Simulation summary

formula & symmetry & case & method & remark & result & lab value \\
\hline
ReSTe & I-4m2 & neutral Te vacancy, 24-atom cell, from the pure elements & DFT (r2SCAN) & doubtful: it includes the strain energy of another functional's geometry & formation energy 2.45 eV & - \\
HfPtSi & Pnma & (010) surface, 3.9 Å film & DFT (r2SCAN) & - & surface energy 2.17 J/m² & - \\
BaCdSbF & P4/nmm & (100) surface plane, film thickness 4.6 Å & PBE+D3(BJ) & - & ionization potential 3.70 eV & - \\
15R-ZnS & - & (11-20) surface plane, film thickness 7.6 Å & PBEsol+D3(BJ) & - & electron affinity 3.52 eV & ZnS (zincblende, F-43m): electron affinity 3.9 eV \\
SnCSi & P3m1 & (11-20) surface plane, film thickness 5.5 Å & DFT (PBEsol) & - & mean distance to the nearest neighbour 1.985 Å; distance between the film's outermost nuclei 4.593 Å; shortest distance between two atoms 1.420 Å & - \\
CaMnSi & P4/nmm & Al substituting for Si, 12.5% Al & DFT (PBEsol) & - & density of states within about 0.4 eV of the Fermi level 0.778 states/eV per atom; spin polarisation near the Fermi level -18.53 %; net spin moment of the cell 14.44 μB; largest spin moment on one atom 2.028 μB & - \\
Nb & I4/mmm & neutral Nb vacancy, under +1.5% of biaxial strain in the (001) plane, 32-atom cell & r2SCAN+D3(BJ) & doubtful & density of states within about 0.4 eV of the Fermi level 1.176 states/eV per atom & - \\
AuBe5-type ZrNi5 & - & - & RPBE & - & largest spin moment on one atom 0.290 μB & - \\
ZnSiN2 & R3m & S replacing N (next to 1 Si), site fraction 1/14 & PW91 & doubtful: it includes the strain energy of another functional's geometry & substitution energy 1.96 eV & - \\
WMoB4 & P-6m2 & - & PET-OMAD-S (machine-learned potential) & - & elastic constant C44 213.8 GPa & - \\
Ga6AsP3N2 & P1 & - & DFT (PBEsol) & - & calculated band gap 1.43 eV & - \\
pyrochlore Bi2Sn2O7 & Fd-3m & - & DFT (PBE) & - & hole mass (harmonic mean over directions) 3.590 m_e & - \\
Li4RhH4 & I4/m & (001) surface plane, film thickness 8.1 Å & DFT (r2SCAN) & - & density of states within about 0.2 eV of the Fermi level 0.164 states/eV per atom & - \\
NiSe & P4/nmm & nanosheet, thickness of 4 layers & PBE+D3(BJ) & - & mean distance to the nearest neighbour 2.353 Å; height between the outermost atoms 18.54 Å; mean spacing of the layers 5.169 Å & - \\
rutile HfO2 & P4_2/mnm & neutral Hf vacancy, simulation box of 24 atoms & revPBE & - & net spin moment of the cell 3.994 μB; largest spin moment on one atom 0.422 μB & - \\
Cd5S3Se2 & Cm & (010) surface plane, film thickness 4.3 Å & DFT (PBE) & - & mean distance to the nearest neighbour 2.506 Å; distance between the film's outermost nuclei 2.804 Å; shortest distance between two atoms 2.476 Å & - \\